DFT-PBEsol run on Ru adatom on Ru(0001), ε_biax = −1.5% (remark: the same calculation in r2SCAN+rVV10 missed its lab check on metal adatoms; functionals disagree on its spin) finished: E_ad, free-atom reference (negative for exothermic adsorption) = -6.115 eV
RPBE run on single ruthenium adatom on the (100) surface of copper with quarter-monolayer carbon coverage (remark: the same calculation in r2SCAN+rVV10 missed its lab check on metal adatoms; the adatom is metastable, as it's lower once it enters or rearranges the surface; the added element's arrangement is assumed) finished: E_ad, free-atom reference (negative for exothermic adsorption) = -4.083 eV
DFT-PBEsol run on one Ir adatom on the W(110) surface biaxially compressed by 1.5% (remark: the same calculation in r2SCAN+rVV10 missed its lab check on metal adatoms) finished: E_ad, free-atom reference (negative for exothermic adsorption) = -8.465 eV
DFT-PBEsol run on a single Nb adatom on two layers of pseudomorphic Nb on Mo(110) (remark: the same calculation in r2SCAN+rVV10 missed its lab check on metal adatoms; functionals disagree on its spin; the added element's arrangement is assumed) finished: E_ad, free-atom reference (negative for exothermic adsorption) = -5.683 eV
RPBE run on single Cu adatom on fcc Co(100) (remark: the same calculation in r2SCAN+rVV10 missed its lab check on metal adatoms) finished: E_ad, free-atom reference (negative for exothermic adsorption) = -2.673 eV
r2SCAN+rVV10 run on single Ru adatom on Ta(110) with 0.25 ML Sb substituted into the top layer (remark: this method missed its lab check on metal adatoms; probably depends on the cell's size; the added element's arrangement is assumed) finished: E_ad, free-atom reference (negative for exothermic adsorption) = -6.262 eV
r2SCAN+rVV10 run on a single C adatom on Ir(111) (remark: not checked against measurements) finished: E_ad, free-atom reference (negative for exothermic adsorption) = -7.202 eV
RPBE run on Ni monomer on Ni(110) (remark: the same calculation in r2SCAN+rVV10 missed its lab check on metal adatoms) finished: E_ad, free-atom reference (negative for exothermic adsorption) = -3.743 eV